Crystal	Space group	Case	Functional	Remark	Result
Ni2O5P(101) slab	I4_1/amd	terminated by a half-occupied layer of O, with 3 O beneath	r2SCAN meta-GGA	-	work function 8.13 eV
NiBi (nickel bismuthide)	Cmcm	isolated Ru solute atom	r2SCAN meta-GGA	it replaces Ni; with a chemical potential of 0.0 eV for the replaced atom	heat of solution from its element 0.52 eV
BeO (beryllium oxide)	P4_2/mnm	(100) surface, BeO-terminated, with BeO beneath	r2SCAN meta-GGA	-	surface energy 1.03 J/m²
KLiSnTe2	C2/m	-	r2SCAN+rVV10	-	computed least direct gap 1.42 eV; computed band gap with spin-orbit coupling 1.22 eV
MgSnSb2	I-42d	Li on Mg's site	DD-RSH-CAM	-	transition level above valence band (0/-1) 0.02 eV; transition level below conduction band (0/-1) 1.10 eV
CoO8P2Sr2(100) slab	P2_1/c	O-terminated, with Sr beneath, from the bulk band edges	r2SCAN+U	-	ionization potential 5.50 eV
NaCl-type barium telluride	-	La at the Ba position	HSE06 hybrid DFT	-	transition level above valence band (+1/0) 2.26 eV; transition level below conduction band (+1/0) 0.04 eV
CeInZn(10-10) slab	P6_3/mmc	terminated by a half-occupied layer of Ce, with ZnIn beneath	r2SCAN meta-GGA	-	outer atoms move out from slab middle (Ce) -0.10 Å
Ge2LaRu2(101) slab	I4/mmm	Ge-terminated, with Ru beneath	r2SCAN meta-GGA	-	tensile surface stress averaged over directions 0.6 N/m
AgInSeTe(110) slab	I2_12_12_1	AgInSe2-terminated, with AgInTe2 beneath, from the bulk band edges	HSE06 hybrid DFT	-	ionization potential 5.76 eV
AlCuSr2	R3m	-	r2SCAN+rVV10	-	magnetisation 0.026 T; spin polarisation at Fermi level 28 %
cubic yttrium oxide	-	defect pair of F at the O position and Ge at the Y position	HSE06 hybrid DFT	some electrons of F_O–Ge_Y(-4) may be the host's own; the host may rearrange around F_O–Ge_Y(-4)	transition level above valence band (-2/-4) 5.50 eV; transition level below conduction band (-2/-4) 0.16 eV
BaCa5Te6	C2/m	Ca monovacancy, at (x, y, z) = (0, 0.33, 0), Wyckoff 4g	r2SCAN+rVV10 with HSE06 band edges	-	unpaired electrons (charge -1) 1; unpaired electrons (charge -2) 0.00
BaZn3Sn4O12	Im-3	O vacancy	HSE06 hybrid DFT	further charges may be stable	transition level above valence band (+2/0) 2.68 eV; transition level below conduction band (+2/0) 0.27 eV
CaO6V4(001) slab	Cmcm	O-terminated, with V beneath	r2SCAN meta-GGA	-	work function 3.47 eV
Nb2O9Sr4	P6_3/m	F at the O position, 6h position, fractional coordinates 0.45, 0.04, 0.25	r2SCAN with HSE06 band edges	-	unpaired electrons (charge +1) 0.00; unpaired electrons (charge 0) 1; unpaired electrons (charge -1) 0.00